Q: What does optB88-vdW//rev-vdW-DF2 give for dmap(ads) + H₂O₂(ads) → Hdmap(ads) + OOH(ads) on Cu(111) (Hdmap: 1-dimethylamino-2-propanol, dmap: 1-dimethylamino-2-propoxide) (remark: the same calculation in rev-vdW-DF2 missed its lab check; the top lies below the separated reactants or products)?
A: The ΔE‡ from the separately adsorbed reactants is 0.10 eV.